Computed values

ordered RbAuSe0.5Te0.5 (010) surface [Amm2], 14.0 Å film; r²SCAN (remark: doubtful: the cells may differ in a second way, such as a distortion that only some of them made, so their differences needn't come from the stated change); ionisation energy 4.6 eV
ordered LaRuSn0.5Si0.5 [P4mm]; MACE-MPA-0 (machine-learned potential); incompressibility 59 GPa
MnRuScSi2 [I-4m2], neutral vacancy on the silicon sublattice, 25-atom cell; r²SCAN; average outward breathing displacement of the defect's nearest neighbours -0.132 Å; largest displacement of a host atom 0.206 Å
SrMgZn [P4/nmm], (100) surface, 9.0 Å film; PBEsol; workfunction 2.9 eV
AsCu4Ge3La2 [P4mm], zinc on the germanium site (site 1 of 3), 1 in 9; LDA; electronic DOS in a window of about ±0.4 eV centered on the Fermi energy 0.290 states/eV per atom
Nb2W6Mo3 [C2/m], (110) surface, 13.2 Å film; r²SCAN; calculated band-gap energy 0.0 eV
As2Ga2In5P5 [Cm], neutral vacancy on the arsenic sublattice (next to 3 Ga and 1 In), 42-atom cell; LDA (remark: doubtful); cell spin magnetic moment 0.000 μB; largest on-site spin moment 0.000 μB
F4K2O2Ru [C2/m], chlorine on the oxygen site, 1 in 8; r2SCAN+rVV10 (remark: doubtful: differences from other cells or methods may come from unequal k-meshes, smearings or other settings); largest on-site spin moment 1.455 μB
Fe2Ge2Yb (100) surface [I4/mmm], 3.9 Å film; PBEsol+SOC; surface formation energy 1.6 J/m2
Hf3TaSe8, neutral Ta-on-Hf antisite (site 2 of 2) in a sheet, 36-atom cell; r2SCAN+D3(BJ); workfunction 5.1 eV
hexagonal cadmium selenide, niobium on the cadmium site, 25% Nb; LDA (VWN) (remark: doubtful: the moment doesn't fit the electron count, so bands are partly filled on this k-mesh); cell spin magnetic moment 2.365 μB; largest on-site spin moment 1.368 μB
Ga3NP2 [Imm2], (010) surface, 5.5 Å film; PBEsol+D3(BJ); ionisation energy 5.6 eV
Ga2Se3 [C2/m], sheet, 2 layers; TASK; electron affinity (EA) 3.3 eV
CuPt-ordered InP0.5As0.5, magnesium on the indium site (next to 3 As and 1 P), 1 in 14; r²SCAN; substitutional energy 0.2 eV
As3Ga4In2P3 [P1], cadmium on the indium site (next to 2 As and 2 P), 1 in 4; HSE06 (remark: doubtful: it includes the strain energy of another functional's geometry); substitutional energy 1.0 eV
ordered Ge0.5Si0.5C (100) surface [Ama2], 7.9 Å film; rMS-RPBEl; ionisation energy 4.7 eV
HfZrPtSe6 [Cm], sheet, 2 layers; mBEEF; electron affinity (EA) 4.8 eV
Ge2Mn6P (10-10) surface [P-62m], 5.5 Å film; r²SCAN; electronic DOS in a window of about ±0.2 eV centered on the Fermi energy 0.617 states/eV per atom; spin polarization near the Fermi level -18.30 %; largest on-site spin moment 3.765 μB
O3-sodium cobalt oxide (11-20) surface [R-3m], 8.7 Å film; PBEsol; largest on-site spin moment 2.514 μB
CNTa2 [P3m1]; r²SCAN; electronic DOS in a window of about ±0.2 eV centered on the Fermi energy 0.549 states/eV per atom; average Fermi velocity 3.801 10⁵ m/s
Au2Cu [I4/mmm]; r2SCAN+SOC (remark: doubtful: it includes the strain energy of another functional's geometry); formation enthalpy -0.1 eV/atom
GdSn6V6 [P6/mmm]; r²SCAN; electronic DOS in a window of about ±0.4 eV centered on the Fermi energy 0.568 states/eV per atom; spin polarization near the Fermi level -4.69 %; largest on-site spin moment 7.170 μB
FeSi2 [P4/mmm], (110) surface, 11.4 Å film; HSE06 (remark: doubtful: it includes the strain energy of another functional's geometry); surface formation energy 2.0 J/m2
In8N5As3 [P3m1], Sn substituting for In (site 2 of 8), 1 in 24; HSE06; electronic DOS in a window of about ±0.4 eV centered on the Fermi energy 0.076 states/eV per atom